| Crystal | System | Theory | Remark | Result |
|---|---|---|---|---|
| the reaction Si2Cl6* → 2 SiCl3* on Si-terminated NbSi2(10-12) precovered with 3.3 N(CH3)2 per nm² | 1.53 nm² cell | RPBE//rev-vdW-DF2 | the surface itself rearranges; the layer rearranges into a higher form than its reference, and a lower one may exist; the search may have missed a lower arrangement of the layer; a lower path, on which other bonds change too, may exist; the clean surface's value is doubtful; only an estimate, as no saddle converged; it binds differently on the clean surface | transition-state destabilisation relative to the clean surface, both energies referenced to the gas (positive = less stable) 3.28 eV |
| amorphous InGaZnO<sub>4</sub> capped with amorphous SiO<sub>2</sub> | O atom (bonded to 1 H at 1.00 Å, 1 Ga at 1.86 Å and 2 Zn at 2.13 to 2.28 Å; bonded to the added H; 6.8 Å into the amorphous InGaZnO4 from the interface) at W on Ga's site with added H (charge +4; 6.8 Å into the amorphous InGaZnO4 from the interface) in a stack | HSE06 ΔSCF | atoms' shifts narrowly missed their lab check; one small model of the interface; includes a wider rearrangement of the stack; an unsure alignment | O 1s CLS vs. mean BE inside defect-free a-InGaZnO<sub>4</sub> 2.76 eV |
| gas-phase dissociative ionization e⁻ + WHEt5 → WHEt4 + C2H5⁺ + 2 e⁻ | - | ωB97M-V//ωB97X-D3(BJ) | not checked against measurements | 0 K thermochemical threshold energy 9.49 eV |
| a shorted capacitor of polar (Pca21) Hf0.5Zr0.5O2 (001) between Si-ended CoSi2(001) electrodes | 8 cation planes thick, ordered alloy, fluorite-type CoSi2 strained to fit the film, abrupt single-domain model, polarization counted from cubic fluorite, with 1/2 O removed for each outermost cation at its top interface, polarized toward the top interface | r²SCAN+rVV10 | not checked against measurements; the electrode is strained by up to 5.1% | internal electric field along the film normal (positive along the polarization) -1.1 MV/cm |